Computed values

PBE gives Nb2FePt3 in R-3m (on the lattice of Hf2FePt3) a net magnetization of 0.56 μB per atom. PBE+U predicts that Gd<sub>3</sub>WB<sub>6</sub>Si in Cmcm has a net magnetization of 1.96 μB per atom. r2SCAN gives Fe<sub>2</sub>MoO<sub>6</sub> in P4<sub>2</sub>/mnm a net magnetization of 0.00 μB per atom. r2SCAN predicts that Cs3Mn2VO6 in P-1 has a net magnetization of 0.50 μB per atom.